Calculated properties

According to r²SCAN+rVV10, a neutral Sb atom on N's site in clean (11$\bar{2}$0) face of GaN (1.14 nm² surface cell) (remark: includes a rearrangement of the surface) has a mean length of the Sb atom's bonds to the host (in the second atomic layer) of 2.71 Å and a mean length of the Sb atom's bonds to the host (in the third atomic layer) of 2.56 Å.